* Ga1 I2 Na1 [P4/mmm]: r2SCAN+rVV10 splitting of the top two valence bands 2.28 eV
* O12 Sc4 Zr3 [P-1]: r²SCAN splitting of the top two valence bands 0.00 eV
* Ag1 Cl5 Cs2 Pd1 [P4/mmm]: r2SCAN+rVV10 splitting of the top two valence bands 0.59 eV
* B2 Cl8 Na1 Rb1 [R-3m]: r2SCAN+rVV10 splitting of the top two valence bands 0.00 eV
* Cs2KHTe [P4/mmm]: r2SCAN+rVV10 splitting of the top two valence bands 0.16 eV
* Cd1 Cl2 H6 N2 [C2/m]: r2SCAN+rVV10 splitting of the top two valence bands 0.36 eV
* Cu1 Rb1 S2 Se1 Ti1 [P2_1/m]: r²SCAN splitting of the top two valence bands 0.09 eV
* Ga1 In1 Mg1 O4 [Imma]: r²SCAN splitting of the top two valence bands 0.05 eV